Computed values

formula & symmetry & system & method & remark & result \\
\hline
N₁₂P₆SeZn₄ & No. 217 & absolute temperature 600 K & DFT (r2SCAN) & - & frequency at 50% cumulative lattice thermal conductivity for 100 nm grains 88 cm^-1; frequency at 90% cumulative lattice thermal conductivity for 100 nm grains 484 cm^-1 \\
monoclinic CaO₆Sr₂W & - & O vacancy, on the 4e position, fractional coordinates 0.27, 0.73, 0.45 & DD-RSH-CAM & further charges may be stable & donor level (+1/0) below Ec 1.13 eV \\